Simulation summary

| crystal | space group | functional | result |
|---|---|---|---|
| Hg3CrO4S2 | P21/c | r²SCAN | d$_{NN}$(Cr–O) 1.64 Å; d$_{NN}$(Hg–S) 2.39 Å |
| BaAu$_{2}$SbAs | P2$_{1}$/m | r²SCAN+rVV10 | d$_{NN}$(Au–As) 2.64 Å; d$_{NN}$(Au–Sb) 2.77 Å; d$_{NN}$(Ba–Au) 3.40 Å |
| Li$_{2}$PaSn$_{3}$Se$_{6}$ | C2/m | r²SCAN+rVV10 | d$_{NN}$(Li–Se) 2.83 Å; d$_{NN}$(Pa–Se) 2.85 Å; d$_{NN}$(Sn–Se) 2.93 Å |
| CsRbAgF4 | Cmcm | r²SCAN | d$_{NN}$(Ag–F) 2.13 Å; d$_{NN}$(Cs–F) 2.88 Å; d$_{NN}$(Rb–F) 2.88 Å |